r2SCAN+rVV10 predicts that fcc Cu(111) on a rutile-type IrO2(110) substrate, fit 3 has a separation work of 2.31 J m⁻², a minimum interfacial distance of 1.89 Å and a work function of the film minus that of the substrate of -1.07 eV.